Formula & Symmetry & Method & Theoretical Eg^dir [eV] \\
\hline
tetragonal Cl2 La2 O7 Ti1 W1 & P42/m, #84 & HSE & 3.58 \\